crystal & symmetry & case & functional & remark & mean nearest-neighbour distance [angstrom] & geometric slab thickness excluding atomic radii [angstrom] & minimum distance between any two atoms [angstrom] \\
\hline
CrCo$_2$ & I4/mmm & (100)-oriented surface, t$_{film}$ = 9.8 Å & DFT-PBEsol & doubtful & 2.341 & 8.329 & 2.223 \\
rutile titania & P4$_2$/mnm & (110)-oriented surface, t$_{film}$ = 6.5 Å & DFT-r2SCAN & - & 1.847 & 5.966 & 1.767 \\